{"formula": "HgAg2GeS2Te2(110) slab", "sg": "#42", "case": "6.0 Å film", "xc": "PBEsol", "electron affinity χ [eV]": 4.19}
{"formula": "CsRb4Br5", "sg": "Immm", "case": "(100) surface, 9.8 Å film", "xc": "HSE06", "electron affinity χ [eV]": 1.38}
{"formula": "MnCaCsCl6(100) slab", "sg": "#5", "case": "10.4 Å film", "xc": "r2SCAN", "electron affinity χ [eV]": 6.24}
{"formula": "YLuO4(010) slab", "sg": "#8", "case": "9.1 Å film", "xc": "r2SCAN+D3(BJ)-ATM", "electron affinity χ [eV]": 1.16}
{"formula": "ordered In0.5Ga0.5S(010) slab", "sg": "#11", "case": "11.0 Å film", "xc": "PBEsol", "electron affinity χ [eV]": 3.78}
{"formula": "Mo2NbSe6", "case": "nanosheet", "xc": "r2SCAN+D3(BJ)", "electron affinity χ [eV]": 5.38}
{"formula": "Si", "sg": "P21/m", "case": "(010) surface, 9.6 Å film, hydrogen-capped", "xc": "N12-SX", "electron affinity χ [eV]": 2.88}
{"formula": "PbMn2I6", "sg": "C2/m", "case": "sheet, 1 layer", "xc": "r2SCAN+D3(BJ)", "electron affinity χ [eV]": 3.69}
{"formula": "In3P2As(100) slab", "sg": "#5", "case": "18.9 Å film", "xc": "HSEsol", "electron affinity χ [eV]": 4.01}
{"formula": "ordered ZnS0.4Te0.6(100) slab", "sg": "#119", "case": "8.2 Å film", "xc": "HSE12s", "electron affinity χ [eV]": 3.28}
{"formula": "CdTlSbCl6(11-20) slab", "sg": "#149", "case": "10.2 Å film", "xc": "r2SCAN", "electron affinity χ [eV]": 3.60}
{"formula": "Zn2MgO3(10-10) slab", "sg": "#164", "case": "10.4 Å film", "xc": "LDA", "electron affinity χ [eV]": 5.59}
{"formula": "Cd2Hg2STe3", "sg": "R3m", "case": "(11-20) surface, 6.7 Å film", "xc": "HSE06", "electron affinity χ [eV]": 3.99}
{"formula": "CdHg2Te3", "sg": "Cc", "case": "(010) surface, 6.9 Å film", "xc": "N12", "electron affinity χ [eV]": 3.74}
{"formula": "HfPbO3(11-20) slab", "sg": "#148", "case": "5.6 Å film", "xc": "HSE06", "electron affinity χ [eV]": 2.07}
{"formula": "BiLi2RbCl6(11-20) slab", "sg": "#148", "case": "9.9 Å film", "xc": "r2SCAN+SOC", "electron affinity χ [eV]": 4.06}
{"formula": "HgGeSe(010) slab", "sg": "#11", "case": "5.9 Å film", "xc": "PBEsol", "electron affinity χ [eV]": 3.97}
{"formula": "KHI2", "sg": "I4/mcm", "case": "(100) surface, 11.8 Å film", "xc": "r2SCAN", "electron affinity χ [eV]": 1.89}
{"formula": "orthorhombic SiP2", "sg": "#62", "case": "nanosheet, 1 layer", "xc": "HISS", "electron affinity χ [eV]": 3.86}
{"formula": "Tl2CaI4(100) slab", "sg": "#12", "case": "19.6 Å film", "xc": "optB88-vdW", "remark": "doubtful: the cells may differ in a second way, such as a distortion that only some of them made, so their differences needn't come from the stated change", "electron affinity χ [eV]": 3.15}
{"formula": "CaLi2Br4(110) slab", "sg": "#12", "case": "4.0 Å film", "xc": "r2SCAN", "electron affinity χ [eV]": 2.29}
{"formula": "NiIrO4(001) slab", "sg": "#13", "case": "7.5 Å film", "xc": "HSE06", "remark": "doubtful", "electron affinity χ [eV]": 5.97}
{"formula": "BiScS3(100) slab", "sg": "#11", "case": "12.2 Å film", "xc": "BEEF-vdW", "electron affinity χ [eV]": 5.98}
{"formula": "ordered BeSe0.5Te0.5(110) slab", "sg": "#122", "case": "5.7 Å film", "xc": "WC", "electron affinity χ [eV]": 2.29}